When SrYScTe4 in P2/m, No. 10 (+1.6% biaxial strain in the (001) plane) is calculated with HSE06, the calculated smallest direct gap is 1.376 eV, the energy relative to the unstrained cell is 3.820 meV/atom and the mean in-plane stress, positive in tension is 1.044 GPa. When PtNi in R-3m, No. 166 (-1% biaxial strain in the (11-20) plane) is calculated with SevenNet-l3i5 (machine-learned potential), the lowest optical phonon at the zone centre (negative if imaginary) is 141.4 cm⁻¹. When Rb2InBiI6 in R3, No. 146 (at 3 GPa) is calculated with TASK, the calculated band gap is 1.67 eV. We ran DD-r2SCANH+SOC on HfTiSnO6 in P312, No. 149 and found that its calculated band gap is 4.34 eV. We ran vdW-DF2 on MgSi2 in R-3m, No. 166 and found that its formation energy is 0.12 eV/atom. When WV3C4 in Pmm2 is calculated with WC, the density of states within about 0.2 eV of the Fermi level is 0.927 states/eV per atom. When Hf3Pt2SSe9 in P3m1, No. 156 is calculated with rVV10 (remark: without LO-TO splitting), the highest zone-center phonon is 285 cm-1. We ran PBEsol on CoFeO3 in R3c (on the lattice of TiFeO3) and found that its lowest optical phonon at the zone centre (negative if imaginary) is 162.1 cm⁻¹. We ran PBEsol on TiRuRhGe in F-43m and found that its formation energy is -0.66 eV/atom. We ran r2SCAN+SOC on Mg3Sc2Ru in P4/mmm, No. 123 and found that its volume is 20.9 Å³/atom. We ran PBEsol on Ba10CaLa in I4/mmm (+2% biaxial strain in the (100) plane, other dimensions held) and found that its lowest optical phonon at the zone centre (negative if imaginary) is 24.57 cm⁻¹. When Na3AgF3Br in Pm-3m, No. 221 is calculated with WC (remark: doubtful), the hole mass (harmonic mean over directions) is 1.468 m_e. When PbSi3Ge4 in Pm, No. 6 is calculated with HSE06, the formation energy is 0.14 eV/atom. When CaLu2Au3 in P4/mmm, No. 123 is calculated with PET-MAD-S 1.6 (machine-learned potential) (remark: without LO-TO splitting), the highest zone-center phonon is 184 cm-1. When TiAgCu in I4mm (on the lattice of ZrAgCu) is calculated with PBEsol, the magnetic moment is 0.15 μB/atom. We ran B1WC on AgC2N3 in Pnma (-1% biaxial strain in the (001) plane) and found that its calculated band gap is 4.76 eV.